Calculated properties

At the r2SCAN+SOC level, neutral V_{Al} (4-fold site) in ordered BaIn2.5Al1.5 in P-4m2 (relative to the pure elements, supercell of 30 atoms) (remark: doubtful: it includes the strain energy of another functional's geometry) shows a defect formation energy of 0.71 eV.